Calculated properties

Crystal  Space group  Case  Theory  Remark  Result
α-sodium metavanadate  -  +1% biaxial strain parallel to (100), zero out-of-plane strain  PBEsol  doubtful  hole conductivity effective mass (directional harmonic mean) 4.571 m_0
Mn2IrPd  C2/m  +2% biaxial strain parallel to (001), zero out-of-plane strain  PBE  -  electronic DOS in a window of about ±0.4 eV centered on the Fermi energy 0.939 states/eV per atom; largest single-site spin moment (m_max) 3.301 Bohr magnetons
InAl4Sb5  Cm  -  PBEsol  -  mean atomic volume 30.1 Å³ per atom
W3S5Te  -  freestanding sheet  GFN1-xTB (tight binding)  -  CBM effective mass 0.90 m_0